Computed values

formula, space group, system, functional, remark, result
Hf6ScN8, "Fm-3m, No. 225", C_i defect, DFT-r2SCAN, -, binding energy of one added C atom -4.25 eV; volume that one added C atom takes up 11.8 Å³; change of the cell's net moment with one C atom added 0.00 μB
Zr7N8, "P-1, No. 2", C_i defect, DFT-r2SCAN, -, binding energy of one added C atom -3.36 eV; volume that one added C atom takes up 7.3 Å³; change of the cell's net moment with one C atom added 0.00 μB
NbW5, Cmmm, interstitial C, DFT-r2SCAN, sensitive to the k-mesh, binding energy of one added C atom -0.99 eV
CoCu2HoBa2O7, "Pmmm, No. 47", C_i defect, r2SCAN+U, 4f moments left out, binding energy of one added C atom 0.03 eV; volume that one added C atom takes up 35.9 Å³; change of the cell's net moment with one C atom added 0.00 μB
Zr4HfO, "C2/c, No. 15", C_i defect, DFT-r2SCAN, -, binding energy of one added C atom 2.02 eV; volume that one added C atom takes up 5.1 Å³; change of the cell's net moment with one C atom added 0.00 μB
Zn4Ni15Mn, "P4/mmm, No. 123", C_i defect, DFT-r2SCAN, -, binding energy of one added C atom 0.25 eV; volume that one added C atom takes up 6.6 Å³; change of the cell's net moment with one C atom added -2.53 μB
Co2Mn, "P-3m1, No. 164", C_i defect, DFT-r2SCAN, -, binding energy of one added C atom -1.21 eV; volume that one added C atom takes up 6.6 Å³; change of the cell's net moment with one C atom added -1.06 μB
Sc5Si3, "P63/mcm, No. 193", C_i defect, DFT-r2SCAN, -, binding energy of one added C atom 1.07 eV; volume that one added C atom takes up 2.6 Å³; change of the cell's net moment with one C atom added 0.00 μB
AlTa4C3 MAX phase, -, C_i defect, DFT-r2SCAN, -, binding energy of one added C atom -0.42 eV; volume that one added C atom takes up 3.6 Å³; change of the cell's net moment with one C atom added 0.00 μB
Pd9Si2, "Pnma, No. 62", C_i defect, DFT-r2SCAN, -, binding energy of one added C atom -1.51 eV; volume that one added C atom takes up 5.3 Å³; change of the cell's net moment with one C atom added 0.00 μB
hcp cobalt, -, C_i defect, DFT-r2SCAN, -, binding energy of one added C atom -1.02 eV; volume that one added C atom takes up 9.9 Å³; change of the cell's net moment with one C atom added 0.97 μB
aluminum tantalate, "C2/m, No. 12", C_i defect, DFT-r2SCAN, with one O atom pushed out of its site, binding energy of one added C atom -4.76 eV; volume that one added C atom takes up 7.0 Å³
ordered Cd0.875Zn0.125Te, "F-43m, No. 216", C_i defect, r2SCAN+rVV10, with the framework broken, binding energy of one added C atom -5.01 eV
Nb5Ge, Cmmm, interstitial C, DFT-r2SCAN, -, binding energy of one added C atom 0.56 eV; volume that one added C atom takes up 8.7 Å³; change of the cell's net moment with one C atom added 0.00 μB
ordered W0.5Mo0.5, "Fd-3m, No. 227", C_i defect, DFT-r2SCAN, sensitive to the k-mesh, binding energy of one added C atom -1.71 eV
cubic indium nitride, -, C_i defect, DFT-r2SCAN, -, binding energy of one added C atom -3.62 eV; volume that one added C atom takes up 20.1 Å³; change of the cell's net moment with one C atom added 0.99 μB